| Formula | Symmetry | Method | Result |
|---|---|---|---|
| MoMnIr₆ | P4/mmm, No. 123 | r²SCAN | n(Mo 4d) per atom summed over filled states 5.1; occupied Mo 4d band centre relative to EF -3.65 eV; n(Mn 3d) per atom summed over filled states 5.5; occupied Mn 3d band centre relative to EF -2.94 eV; n(Ir 5d) per atom summed over filled states 7.9; occupied Ir 5d band centre relative to EF -3.58 eV |
| double perovskite Cs₂NaInF₆ | - | r²SCAN | n(Cs 5p) per atom summed over filled states 5.9; occupied Cs 5p band center relative to the valence band maximum -3.97 eV; n(In 5s) per atom summed over filled states 0.4; occupied In 5s band center relative to the valence band maximum -3.41 eV; n(In 5p) per atom summed over filled states 0.6; occupied In 5p band center relative to the valence band maximum -2.23 eV |
| Rb₄OICl | Cmcm, No. 63 | r2SCAN+rVV10 | n(Cl 3p) per atom summed over filled states 5.8; occupied Cl 3p band center relative to the valence band maximum -4.16 eV |
| Nd₂InGe₂ | P4/mbm, No. 127 | r²SCAN | n(Ge 4s) per atom summed over filled states 1.3; occupied Ge 4s band centre relative to EF -8.63 eV; n(Ge 4p) per atom summed over filled states 2.8; occupied Ge 4p band centre relative to EF -2.68 eV |